Computed values

1. BaSr3Co2Pd2N2 [Fmmm], +0.5% biaxial strain in the (010) plane: PET-MAD-S 1.6 (machine-learned potential) (remark: without LO-TO splitting) highest-frequency Γ mode without LO–TO splitting 829 cm⁻¹
2. GaBP2 [P-4m2, #115], at a pressure of 8 GPa: DFT-LDA (remark: doubtful: the gap is so narrow that the bands may be crossed or inverted) computed E_g (direct) 0.554 eV
3. ordered Sn0.25Si0.75O2 [Pmmm, #47], constrained to the GeSi3O8 lattice: hybrid DFT (HSE06) computed band gap 6.44 eV
4. L11 NiCu [R-3m, #166]: HISS (remark: doubtful) atomic volume 11.7 Å³ per atom
5. InYCO [R-3m, #166]: MACE-MPA-0 (machine-learned potential) G_VRH 54.22 GPa, Hill Young's modulus E_H 142.0 GPa, second-order elastic constant C11 213.8 GPa, second-order elastic constant C12 77.49 GPa, second-order elastic constant C13 81.53 GPa, second-order elastic constant C33 209.0 GPa
6. WN2 [Fd-3m, #227]: DD-r²SCANH computed band gap 1.32 eV
7. ScHfCu4 [P4/mmm]: hybrid DFT (HSE06) wavenumber of the lowest-lying optical phonon at the Brillouin zone centre (negative if imaginary) 86.79 cm⁻¹
8. Sc2Se2Te [Immm, #71], (100) in-plane biaxial strain of +1.5%: PET-OMat-S (machine-learned potential) atomic volume 27.8 Å³ per atom
9. BaB2SiTe6 [P1, #1], constrained to the BaB2SiSe6 lattice: DFT (r2SCAN) (remark: without LO-TO splitting) highest-frequency Γ mode without LO–TO splitting 639 cm⁻¹
10. ordered Al0.25In0.75Te [Pm-3m, #221]: PET-OMAD-S (machine-learned potential) formation energy -0.26 eV per atom
11. LuSc2LaO6 [P3m1, #156]: DFT (PBEsol) (remark: doubtful: the cell is unstable against strain in DFT) second-order elastic constant C11 221.3 GPa, second-order elastic constant C12 165.3 GPa, second-order elastic constant C13 101.9 GPa, second-order elastic constant C33 164.3 GPa, second-order elastic constant C44 77.39 GPa
12. KLa2NbO6 [C2/m], +3% biaxial strain in the (010) plane: hybrid DFT (HSE06) maximum first-shell bond length around lanthanum 2.818 Å, ε_⊥ (normal to the (010) plane) -1.209 %
13. Al2Ag2SSe3 [C2, #5], +1.2% axial strain in the [100] direction: DFT (r2SCAN) lattice parameter along the a axis 12.37 Å, lattice parameter b 5.948 Å, cell length c 5.865 Å, ρ_calc 4.709 g/cc, ⟨d_NN⟩ 2.388 Å, distance from sulfur to the closest atom in its first coordination shell 2.275 Å
14. Pd2Si [P-62m]: SCAN+rVV10 DOS near E_F (about ±0.2 eV) 0.186 states/eV per atom
15. ScAg2Ga2 [I4/mmm]: hybrid DFT (HSE06) (remark: doubtful: the cell is unstable against strain in DFT) second-order elastic constant C11 43.09 GPa, second-order elastic constant C12 141.9 GPa, second-order elastic constant C13 71.94 GPa, second-order elastic constant C33 127.5 GPa, second-order elastic constant C44 29.46 GPa
16. SnReS2Se2 [P-6m2]: rVV10 (remark: without LO-TO splitting) highest-frequency Γ mode without LO–TO splitting 320 cm⁻¹
17. Ir3Rb2CsS6 [Cm, #8], (001) in-plane biaxial strain of -2%: MS-B86bl atomic volume 21.4 Å³ per atom
18. Zr5RuAl4 [P4/mmm]: DFT (PBEsol) DOS near E_F (about ±0.2 eV) 0.733 states/eV per atom
19. ZrSi2O6 [Cm, #8], constrained to the ZrTi2O6 lattice: DFT (PBEsol) wavenumber of the lowest-lying optical phonon at the Brillouin zone centre (negative if imaginary) -98.21 cm⁻¹, mean clamped-ion dielectric constant 4.373, zero-frequency electronic refractive index (directional average) 2.091
20. InCdPSe [R3m, #160], constrained to the CdInPS lattice: evGW0@r²SCAN computed band gap 1.61 eV
21. Mo3Nb2 [I4/mmm, #139]: DFT (PBEsol) ab-plane ρ × λ 7.476 10⁻¹⁶ Ω m², ρ_0 × λ (∥ c) 8.886 10⁻¹⁶ Ω m², ν_H 0.324, polycrystalline P-wave velocity 6.144 km/s, v_t (polycrystal) 3.138 km/s, Debye characteristic temperature from elastic data 414.4 K [measured: Nb0.4Mo0.6 (alloy, bcc, Im-3m): Debye temperature = 429.4 K (calorimetric)]
22. GaIn2Cu3O6 [C2/m, #12]: DFT (r2SCAN) electron band mass 0.49 m_e
23. Bi2CuLa [P4/nmm, #129]: hybrid DFT (HSE06) wavenumber of the lowest-lying optical phonon at the Brillouin zone centre (negative if imaginary) 30.68 cm⁻¹
24. NbMoN [P4/nmm], +2% biaxial strain in the (001) plane: r²SCAN+rVV10 computed band gap 0.00 eV